Task: estimate the ωB97X-D3(BJ) result for gaseous ZrCl3(dmae) (name: trichloro(2-dimethylaminoethoxo)zirconium).
Answer: smallest Cl-Zr-N angle 83 degrees, largest Cl-Zr-N angle 168 degrees, smallest Cl-Zr-O angle 98 degrees, largest Cl-Zr-O angle 126 degrees and N-Zr-O angle 72 degrees